When the dissociation of adsorbed CH3CH2OH into adsorbed CH2CH2OH and H on W(110) is calculated with RPBE//rev-vdW-DF2 (remark: not checked against measurements), the reaction energy (each species adsorbed separately) is -0.26 eV. We ran optB88-vdW//rev-vdW-DF2 on SiH3OH(ads) → SiH3(ads) + OH(ads) on Mo3Si(110) with Si termination (remark: not checked against measurements) and found that its reaction energy (each species adsorbed separately) is 0.28 eV. We ran RPBE//r2SCAN+rVV10 on the reaction BuSH → SBu* + H* (by S-H scission, on the surface's metal atoms; BuSH = butanethiol) on molybdenum (110) surface with an ordered (2×1) oxygen adlayer in three-fold hollows at half-monolayer coverage (1.12 nm² periodic slab model) (remark: not checked against measurements) and found that its reaction energy (from the separated reactants to the adsorbed products, with the surface annealed) is -1.09 eV. When CH3CH* → CH3* + CH* on Al/Sc-terminated Al3Sc(111) is calculated with rev-vdW-DF2 (remark: not checked against measurements), the reaction energy (each species adsorbed separately) is 0.57 eV.